ordered CdSe₀.₂₅Te₀.₂₅S₀.₅ in No. 38 was studied in Stillinger-Weber (force field), where its average volume per atom equals 27.7 Å³ per atom.